Computed values

Within SCAN, an isolated sheet of ordered Sn$_{0.75}$Ge$_{0.25}$C (remark: doubtful: it includes the strain energy of another functional's geometry) is found to have an alloy formation energy referenced to the corresponding GeC and SnC sheets of 36.04 meV/atom.
An isolated sheet of ordered Sn$_{0.5}$Ge$_{0.5}$C was studied in SCAN (remark: doubtful: it includes the strain energy of another functional's geometry), where its alloy formation energy referenced to the corresponding GeC and SnC sheets equals 51.32 meV/atom.